1. Al$_{2}$ScYN$_{4}$ in C2/m: N12-SX calculated direct gap E$_{g}$,dir 2.815 eV
2. In$_{2}$RhLi in Fm$\bar{3}$m: PET-OMAD-S (machine-learned potential) V/N 16.6 Å³/atom
3. CoW in Pmma: PET-MAD-S 1.6 (machine-learned potential) (remark: without LO-TO splitting) top zone-centre optical mode 272 1/cm
4. AgK$_{3}$Rb$_{2}$O$_{2}$Te in Pmm2: HSE calculated direct gap E$_{g}$,dir 2.625 eV